DFT results

When an O atom (bonded to 1 Ga and 2 Zn; 3.44 Å from the defect) at an O vacancy (charge 0; the missing O was bonded to 2 In and 1 Zn; nearest metals In at 1.7 Å, In at 1.9 Å, Zn at 2.0 Å, Zn at 2.9 Å and Ga at 3.6 Å) in amorphous multicomponent oxide with In, Ga and Zn cations in a mole ratio of 2:1:2 is calculated with LAK on r²SCAN geometries (remark: such values missed their lab check; a learned potential made the glass), the nuclear quadrupole coupling constant C_Q of ¹⁷O is 3.78 MHz. We ran LAK on r²SCAN geometries on an O atom (bonded to 3 In and 1 Zn; 3.68 Å from the defect) at an O vacancy with one H 2.5 Å away (charge -1; as H on metal; the missing O was bonded to 4 In; the metals nearest to the vacant site are In at 1.6 Å, In at 1.9 Å, In at 2.4 Å, In at 2.6 Å and Zn at 3.6 Å) in non-crystalline In-Zn oxide of metal composition In:Zn = 2:1 (remark: such values missed their lab check; a learned potential made the glass; it may ionize in a larger cell; metals trap two of the electrons, and in HSE06 such forms are almost never as stable as charge +1) and found that its nuclear quadrupole coupling constant C_Q of ¹⁷O is 1.90 MHz.